Calculated properties

Crystal, Space group, Theory, 400–700 nm absorption cross section per volume of a sphere in water in the small-particle limit [μm²/μm³], 700–1350 nm absorption cross section per volume of a sphere in water in the small-particle limit [μm²/μm³]
GaZnLa2, "Fm-3m, cubic", DFT (r2SCAN), 16, 4.0
SrBiAs, Cmcm, r2SCAN+rVV10, 30, 2.3
Ru2ScSb, "Fm-3m, cubic", DFT (r2SCAN), 8.1, 1.8
Pd2MgLa, "Pmmn, orthorhombic", DFT (r2SCAN), 23, 4.9
Mg6CaSi2, "P4/mmm, tetragonal", DFT (r2SCAN), 12, 4.8
Pt2MgGe, "Cmcm, orthorhombic", DFT (r2SCAN), 18, 5.4
Sr2Ag6Zn, P-3m1, DFT (r2SCAN), 31, 3.3
CoSc, "Pm-3m, cubic", DFT (r2SCAN), 13, 4.6
PdZr6P2, "P-62m, hexagonal", DFT (r2SCAN), 15, 4.0
AlZn3Cu4La2, "P-4m2, tetragonal", DFT (r2SCAN), 26, 3.7
GaAu6Ge, "P-1, triclinic", DFT (r2SCAN), 15, 2.5
PtPdMn2, "I4/mmm, tetragonal", DFT (r2SCAN), 9.7, 1.7
Ga5CoTm, "P4/mmm, tetragonal", DFT (r2SCAN), 9.1, 5.2
Zn5Au2Ag2, "C2/m, monoclinic", DFT (r2SCAN), 13, 2.3
SnAlRh4Mg2, "P4/mmm, tetragonal", DFT (r2SCAN), 18, 5.7
Ni4PtZn5, P4/mmm, DFT (r2SCAN), 24, 5.1